PET-OMAD-S (machine-learned potential) predicts that Mg4SiGe3N8 in P-4 has a B0 of 157 GPa.